Calculated properties

When Zr-site Hg in monoclinic ZrO2 (P2_1/c) (N↑ − N↓ equivalent to 1 μB at q = +1 and 0 μB at q = 0, higher-lying local minimum at q = +1) is calculated with HSE06, the mass-weighted displacement ΔQ between the charge states (+1/0) is 2.54 amu^½ Å and the largest displacement of an atom between the charge states (+1/0) is 0.17 Å.

We ran rev-vdW-DF2 on SiH3N(C(CH3)(NCH(CH3)2))(CH(CH3)2) adsorbed on Co/Si-terminated CoSi2(110) (remark: this method missed its lab check; some starts fell apart, so it may be short-lived) and found that its adsorption energy (negative if bound) is -0.70 eV and its formation energy (against CH4(g), NH3(g), SiH4(g) and H2(g)) is 5.77 eV.

When *CH3NH → *CH2NH + *H over Ir(111) is calculated with harmonic transition-state theory on RPBE//rev-vdW-DF2, the log10 of the forward rate constant in s⁻¹ (200 °C) is 6.3, the log10 of the forward rate constant in s⁻¹ (300 °C) is 7.4, the log10 of the forward rate constant in s⁻¹ (400 °C) is 8.2 and the log10 of the backward rate constant in s⁻¹ (300 °C, per site at unit coverages) is 5.7.

We ran harmonic transition-state theory on RPBE//rev-vdW-DF2 on *CH2CHCH2O → *CH2CHCHO + *H over Cu(111) and found that its log10 of the forward rate constant in s⁻¹ (200 °C) is 4.2, its log10 of the forward rate constant in s⁻¹ (300 °C) is 5.8, its log10 of the forward rate constant in s⁻¹ (400 °C) is 6.9 and its log10 of the backward rate constant in s⁻¹ (300 °C, per site at unit coverages) is 7.1.

When the reaction NH3* → NH2* + H* on Rh(211) is calculated with optB88-vdW//rev-vdW-DF2 (remark: the same calculation in rev-vdW-DF2 missed its lab check), the activation barrier from the adsorbed reactant is 0.91 eV and the energy of the transition state relative to the gas-phase reactant is -0.29 eV.

When gaseous SiBr2Cl2 (10 Pa in N2 carrier gas at 100 Pa) is calculated with unimolecular rate theory on CCSD(T)//PBE0-D3(BJ) (remark: the same calculation in ωB97M-V missed its lab check on main-group rates), the log10 of an upper bound on the total one-step unimolecular decomposition rate in s⁻¹ (100 °C) is -35.6, the log10 of an upper bound on the total one-step unimolecular decomposition rate in s⁻¹ (200 °C) is -24.8, the log10 of an upper bound on the total one-step unimolecular decomposition rate in s⁻¹ (300 °C) is -18.0 and the log10 of an upper bound on the total one-step unimolecular decomposition rate in s⁻¹ (400 °C) is -13.3.

When Sn-site W in rutile SnO2 (charge state +2, free-carrier scattering neglected, defect concentration 1 × 10²⁰ cm⁻³) is calculated with PBEsol (partly with r2SCAN force constants) + T-matrix and Boltzmann transport (remark: the same calculation in r2SCAN missed its lab check on dopants that give free carriers; the defect's scattering is probably a little low; the change in the bonds probably reaches beyond the atoms calculated), the lattice thermal conductivity at 300 K (perpendicular to c) is 23.7 W/(m K) and the lattice thermal conductivity at 300 K (along c) is 33.4 W/(m K).

When MoO2I(ads) on Mo5Si3(110) with Si termination is calculated with detailed balance with unit sticking on r2SCAN+rVV10//rev-vdW-DF2 (remark: the same calculation in rev-vdW-DF2 missed its lab check on binding energies), the log10 of the desorption rate constant in s⁻¹ (200 °C) is -31.0, the log10 of the desorption rate constant in s⁻¹ (300 °C) is -22.2 and the log10 of the desorption rate constant in s⁻¹ (400 °C) is -16.1.

When interstitial Br in InGaZnO4 (P2/m) (with its cations ordered, in the lowest form on its migration path) is calculated with PBEsol (remark: a rival form or path lies close; not checked against measurements), the relaxation volume (charge +1, Fermi level at the valence band top) is 25.8 Å³ and the relaxation volume (charge +1, Fermi level at the conduction band bottom) is 29.1 Å³.

When CHC(O)CHCO adsorbed on Co(0001) is calculated with rev-vdW-DF2, the net Bader charge on the adsorbate is -1.56 e, the work function change on adsorption (one adsorbate per 0.85 nm²) is -0.07 eV and the highest harmonic wavenumber of the adsorbate is 3030 cm-1.

When the reaction Si2H6(g) → Si2H5* + H* (dissociative adsorption) at the two atoms of one dimer (bare Si and bare Si) on bare Si(001)-2×1 in a supercell containing four dimers (1.18 nm² simulation cell) is calculated with RPBE//r2SCAN+rVV10 (remark: r2SCAN+rVV10 missed its lab check on barriers), the activation barrier (from the adsorbed state) is 0.22 eV, the transition-state energy (relative to the separated reactants) is 0.30 eV, the reverse barrier is 1.90 eV and the overall barrier (largest rise from any state to a later one) is 0.30 eV.

We ran ωB97X-D3(BJ) on gaseous Mo(CO)5(CNMe) (name: pentacarbonyl(methyl isocyanide)molybdenum) and found that its zero-point energy is 2.441 eV.

When the reaction Hf* + 4 F* + 4 CH3OH(g) → Hf vacancy + Hf(OCH3)4(g) + 4 HF(g) at a top Hf atom (originally bonded to 6 F) on (100) HfF4 surface (in-plane supercell area: 1.52 nm2) is calculated with r2SCAN+rVV10 (remark: this method missed its lab check on which materials etch), the overall reaction energy per atom removed is 5.53 eV.

We ran PBEsol on polar orthorhombic (Pca21) HfO2 with In on 12.5% of the cation sites and compensating vacancies on 3.12% of the O sites (unstressed, one Hf28In4O62 SQS, uniform polarization inversion, SA-type oxygen displacement across the cation planes, Pbcm structure on the path) (remark: not checked against measurements) and found that its switching barrier is 154.1 meV per formula unit, its energy of the reversed state relative to the start, with the dopants left in place is 6.8 meV per formula unit and its spontaneous polarization (half the charge switched along c) is 68.9 μC/cm².

When NbRh3 (Pm-3m) is calculated with PBEsol (remark: not checked against measurements), the squared Drude plasma energy is 33.0 eV².

When an isolated neutral K–Tc atom pair (lowest electronic state found, relative to the separated-atom limit) is calculated with scalar-relativistic LDA (remark: not checked against measurements), the interaction energy (0.25 Å apart) is 8664.4 eV, the interaction energy (0.3 Å apart) is 5741.3 eV, the interaction energy (0.35 Å apart) is 3969.1 eV, the interaction energy (0.4 Å apart) is 2747.3 eV, the interaction energy (0.45 Å apart) is 1966.1 eV and the interaction energy (0.5 Å apart) is 1448.8 eV.

When an ordered monolayer of the carboxylic acid C11H5F17O2 (R-COOH → RCOO* + H*, R = 1H,1H,2H,2H-perfluorodecyl, H* on a surface anion) on pristine anatase TiO2(101) is calculated with BEEF-vdW on rev-vdW-DF2 geometries (remark: not checked against measurements; a small difference, which magnifies errors), the reaction energy per added molecule (on going from 2.07 to 2.58 per nm², negative if favourable) is -1.9 eV and the reaction energy per added molecule (on going from 2.58 to 3.45 per nm², negative if favourable) is -1.9 eV.

We ran r²SCAN on Sr3Hg2 (P4/mbm) (remark: a lower, magnetic state may exist) and found that its lattice constant a is 8.904 Å and its lattice constant c is 4.590 Å. As measured, Sr3Hg2 (P4/mbm) has a = 8.883, c = 4.553 Å (U3Si2 type).

We ran ωB97M-V//ωB97X-D3(BJ) on the gas-phase dissociation W(O)H2⁺ → WH2 + O⁺ (remark: not checked against measurements) and found that its dissociation energy at 0 K is 12.89 eV.

We ran rev-vdW-DF2 on SiHMe3 adsorbed on Mo(110), with half a layer of O in threefold hollows (2×1) (molecular adsorbate, areal density 0.89 nm⁻²) (remark: at best metastable, as a reacted form is lower in r2SCAN+rVV10) and found that its shortest bond from adsorbate H to surface Mo is 2.00 Å.

We ran a mean-field microkinetic model on rev-vdW-DF2 (worse than guessing on published processes) on the CpNi(allyl)/SiH3N(CH3)2 thermal ALD process for NiSi2 on Si-terminated NiSi2(111) (doses: 10 Pa for 2 s then 100 Pa for 10 s, with 5 s purges) (remark: this model missed its lab check; growth from the precursor alone may be false; the model has no sink for the precursor's carbon, so any that stays limits growth; self-limited growth) and found that its net Ni growth per cycle (300 °C) is 7.4 atoms/nm², its net Si growth per cycle (300 °C) is 15 atoms/nm², its net Ni growth per cycle (400 °C) is 8.1 atoms/nm² and its net Si growth per cycle (400 °C) is 16 atoms/nm².

We ran r2SCAN+rVV10 on a Cr interstitial defect in h-BN and found that its Bader charge of the Cr atom (defect charge +2) is 1.35 e, its Bader charge of the Cr atom (defect charge +1) is 0.98 e, its Bader charge of the Cr atom (defect charge 0) is 0.75 e and its Bader charge of the Cr atom (defect charge -1) is 0.71 e.

We ran LAK + Boltzmann transport with a constant mean free path on orthorhombic YMg4Cu (Cmmm) (r²SCAN geometry, c < a < b setting) (remark: the same calculation in r2SCAN missed its lab check; a component's sign depends on the scattering that is assumed; so anisotropic that a polycrystal's value can lie far from the mean) and found that its ordinary weak-field Hall coefficient at 295 K (negative if electron-like) (field along a) is -0.560 ×10⁻¹⁰ m³/C, its ordinary weak-field Hall coefficient at 295 K (negative if electron-like) (field along b) is -0.106 ×10⁻¹⁰ m³/C, its ordinary weak-field Hall coefficient at 295 K (negative if electron-like) (field along c) is -2.52 ×10⁻¹⁰ m³/C and its ordinary weak-field Hall coefficient at 295 K (negative if electron-like) (averaged over directions) is -1.06 ×10⁻¹⁰ m³/C.

We ran CCSD(T)//PBE0-D3(BJ) on the gas-phase reaction Ti(NEtMe)(OMe)3 → TiH(OMe)3 + MeN=CHMe (remark: not checked against measurements) and found that its reaction enthalpy at 298 K is 170.9 kJ/mol.